At the r²SCAN solubilities by mass action, with pair-diffusion equations level, 60 nm of Ge with 3×10²⁰ cm⁻³ Ga on 1×10¹⁶ cm⁻³ Sb, after 0.5 s at 700 °C shows an electrically active surface concentration of 29.9 10¹⁹ cm⁻³. According to r²SCAN solubility by mass action in a pair-diffusion simulation, a heavily phosphorus-doped silicon layer (6×10²⁰ cm⁻³, starting thickness 42 nm) on boron-doped material (2×10¹⁷ cm⁻³) after a 0.001 s hold at 1250 °C has an electrically active surface concentration of 33.1 10¹⁹ cm⁻³. At the VASP (PBE) level, 60 nm of Ge with 3.2×10²⁰ cm⁻³ Ga on 1×10¹⁷ cm⁻³ P, after 0.03 s at 800 °C shows an electrically active surface concentration of 30.7 10¹⁹ cm⁻³. According to r²SCAN solubility by mass action in a pair-diffusion simulation, 60 nm of Si with 5.3×10²⁰ cm⁻³ P on 1×10¹⁸ cm⁻³ In, after 0.001 s at 1215 °C has an electrically active surface concentration of 29.9 10¹⁹ cm⁻³.